crystal  case  theory  remark  energy of the heaped or upright form less the flat-lying form [eV]
Bi_6/W2N(001), tetragonal β-Mo2N prototype, unterminated  unreacted with the surface  RPBE  the same calculation in r2SCAN+rVV10 missed its lab check; a larger cell may hold a lower, longer shape; the surface is metastable, as it has a lower form  1.93
5-atom In cluster on Ru(0001), with a full layer of H in fcc hollows  unreacted with the surface  r²SCAN+rVV10  this method missed its lab check; a larger cell may hold a lower, longer shape  0.47
a 4-atom Ir cluster on bare TiN(100)  unreacted with the surface  RPBE  the same calculation in r2SCAN+rVV10 missed its lab check  -1.13
Bi_4 cluster on monolayer WSe2  unreacted with the surface  DFT-PBEsol  the same calculation in r2SCAN+rVV10 missed its lab check  -1.83
a 6-atom Rh cluster on hydroxylated α-Al2O3(0001), with 15.3 bridging OH per nm²  unreacted with the surface  rev-vdW-DF2  the same calculation in r2SCAN+rVV10 missed its lab check; the flat form isn't level  -2.44
a 6-atom Sb cluster on monolayer h-BN  unreacted with the surface  HSE06+D3(BJ)//r²SCAN+rVV10  the same calculation in r2SCAN+rVV10 missed its lab check  -2.02
Nb_3 cluster on monolayer MoS2  unreacted with the surface  DFT-PBEsol  the same calculation in r2SCAN+rVV10 missed its lab check; rests on an intact structure that is metastable against reacting with the surface  2.04
graphene-supported Pt_5 cluster  unreacted with the surface  r²SCAN+rVV10  this method missed its lab check; the flat form may be barely stable, or a saddle  -1.81
adsorbed rhodium cluster of 5 atoms on the clean Ta-terminated θ-TaN(0001) surface  unreacted with the surface  DFT-PBEsol  the same calculation in r2SCAN+rVV10 missed its lab check; a larger cell may hold a lower, longer shape  3.84
Cu(100)-supported Ir5 cluster  unreacted with the surface  r²SCAN+rVV10  this method missed its lab check; a larger cell may hold a lower, longer shape  0.76
Ta(110)-supported Rh5 cluster  unreacted with the surface  RPBE  the same calculation in r2SCAN+rVV10 missed its lab check  3.37
a 4-atom Pt cluster on bare β-Si3N4(0001)  unreacted with the surface  DFT-PBEsol  the same calculation in r2SCAN+rVV10 missed its lab check; the surface is metastable, as it has a lower form  0.67